Computed values

Formula  Theory  Remark  Result
largely disordered CrZr on a-ZrO2, with 7 O/nm² at the interface  r²SCAN  a learned potential made the glass  work function of the parted electrode 3.515 eV
crystalline AgPt on a-Al2O3, with 7 O/nm² at the interface  r²SCAN  a learned potential made the glass  work function of the parted electrode 5.591 eV; unrelaxed work of separation 1.945 J/m²
crystalline Ta3ScN4 on a-HfSiO4  r²SCAN  a learned potential made the glass  work function of the parted electrode 4.684 eV; unrelaxed work of separation 0.619 J/m²
crystalline MoScC2 on amorphous Al2O3 with 4.5 O/nm² between them  r²SCAN  a learned potential made the glass  work function of the parted electrode 4.710 eV
InTa on a-ZrO2  r²SCAN  a learned potential made the glass  work function of the parted electrode 4.193 eV; unrelaxed work of separation 0.785 J/m²
largely disordered AlHf on a-HfO2, with 2 O/nm² at the interface  r²SCAN  a learned potential made the glass  work function of the parted electrode 3.867 eV; unrelaxed work of separation 3.267 J/m²
crystalline Ta3Pb on a-Al2O3, with 7 O/nm² at the interface  r²SCAN  a learned potential made the glass  work function of the parted electrode 4.524 eV; unrelaxed work of separation 1.762 J/m²
TaY on a-HfO2  r²SCAN  a learned potential made the glass  work function of the parted electrode 3.028 eV; unrelaxed work of separation 3.415 J/m²
CaPd on a-HfO2  r²SCAN  a learned potential made the glass  work function of the parted electrode 2.687 eV; unrelaxed work of separation 2.476 J/m²
AuNi on a-HfO2  r²SCAN  a learned potential made the glass  work function of the parted electrode 4.837 eV; unrelaxed work of separation 1.044 J/m²
crystalline VWC2 on amorphous Al2O3 with 7 O/nm² between them  r²SCAN  a learned potential made the glass  work function of the parted electrode 5.470 eV
crystalline VW on amorphous Al2O3  r²SCAN  a learned potential made the glass  work function of the parted electrode 4.826 eV; unrelaxed work of separation 2.902 J/m²